{"formula": "Ba2SrSeO6", "sg": "Fm-3m", "case": "(110) face, 11.8 Å thin film", "xc": "HSE06 hybrid DFT", "VBM depth below vacuum [eV]": 5.54}
{"formula": "LiBaBi", "sg": "P63/mmc", "case": "(11-20) face, 12.4 Å thin film", "xc": "vdW-DF-cx", "VBM depth below vacuum [eV]": 2.77}
{"formula": "SrHF", "sg": "P4/nmm", "case": "(101) surface, 13.3 Å film", "xc": "PBEsol+D3", "VBM depth below vacuum [eV]": 4.70}
{"formula": "Sn2HfF8", "case": "Ga substituting for Sn in a sheet, 1 in 8", "xc": "BLYP", "remark": "doubtful", "VBM depth below vacuum [eV]": 4.67}
{"formula": "SnPt2S2Se4", "sg": "C2/m", "case": "nanosheet, 2 monolayers", "xc": "r²SCAN+D3(BJ)", "VBM depth below vacuum [eV]": 5.91}
{"formula": "Ga6P5Sb", "sg": "Cm", "case": "(010) face, 5.9 Å thin film", "xc": "HISS", "VBM depth below vacuum [eV]": 5.32}
{"formula": "TlSbO4", "sg": "Cmmm", "case": "(010) face, 10.8 Å thin film", "xc": "r2SCAN meta-GGA", "VBM depth below vacuum [eV]": 7.60}
{"formula": "Sn2Mo2S5Se3", "sg": "Cm", "case": "sheet, 2 layers", "xc": "r²SCAN+D3(BJ)-ATM", "remark": "doubtful", "VBM depth below vacuum [eV]": 5.34}
{"formula": "BaZnOS", "sg": "Pca21", "case": "(100) surface, 15.6 Å film", "xc": "DFT (PBEsol)", "VBM depth below vacuum [eV]": 4.34}
{"formula": "wurtzite gallium monophosphide", "sg": "P63mc", "case": "(11-20) face, 3.8 Å thin film", "xc": "HSE06@PBE", "VBM depth below vacuum [eV]": 6.25, "observed": "GaP (F-43m): ionisation energy 6.05 eV"}
{"formula": "SrIrGaO6", "sg": "P312", "case": "(11-20) face, 5.1 Å thin film", "xc": "HSE06 hybrid DFT", "remark": "doubtful: this k-mesh is coarse for a metal", "VBM depth below vacuum [eV]": 7.03}
{"formula": "BeZn3Se4", "sg": "R3m", "case": "(11-20) face, 9.7 Å thin film", "xc": "vdW-DF3-opt1", "VBM depth below vacuum [eV]": 5.88}
{"formula": "Na2TlNbO4", "sg": "I-42m", "case": "(100) surface, 14.7 Å film", "xc": "r2SCAN meta-GGA", "VBM depth below vacuum [eV]": 6.36}
{"formula": "BaLaNO", "sg": "Pca21", "case": "(100) surface, 7.4 Å film", "xc": "HISS", "VBM depth below vacuum [eV]": 2.67}
{"formula": "LiFeO3", "sg": "Pnna", "case": "(100) surface, 7.1 Å film", "xc": "r²SCAN+rVV10", "remark": "not the ground state", "VBM depth below vacuum [eV]": 7.07}
{"formula": "HfTeH2", "sg": "R3m", "case": "(11-20) surface, 8.9 Å film", "xc": "sX-LDA", "VBM depth below vacuum [eV]": 5.24}
{"formula": "ZrTi2Sn2Se10", "case": "sheet", "xc": "DFT (PBEsol)", "VBM depth below vacuum [eV]": 5.59}
{"formula": "HgZn2Te3", "sg": "Imm2", "case": "(010) face, 13.2 Å thin film", "xc": "vdW-DF3-opt2", "VBM depth below vacuum [eV]": 5.12}
{"formula": "NaCa3Bi2H", "sg": "Immm", "case": "(100) face, 4.6 Å thin film", "xc": "DFT (PBEsol)", "VBM depth below vacuum [eV]": 3.11}
{"formula": "MgB2C2", "sg": "Pnnm", "case": "(001) face, 5.5 Å thin film", "xc": "PBEsol+D3(BJ)", "VBM depth below vacuum [eV]": 5.13}
{"formula": "Zn2SnSiAs4", "sg": "I-42m", "case": "(100) face, 5.7 Å thin film", "xc": "HSE06 hybrid DFT", "VBM depth below vacuum [eV]": 5.63}
{"formula": "KNaCdSnS4", "sg": "I-4", "case": "(100) surface, 7.0 Å film", "xc": "r2SCAN meta-GGA", "VBM depth below vacuum [eV]": 6.31}
{"formula": "LaAuZnAs2", "sg": "P3m1", "case": "(11-20) face, 4.3 Å thin film", "xc": "r2SCAN meta-GGA", "VBM depth below vacuum [eV]": 4.18}
{"formula": "InCu3O2", "sg": "Cmce", "case": "(110) face, 4.6 Å thin film", "xc": "HSE06 hybrid DFT", "VBM depth below vacuum [eV]": 5.22}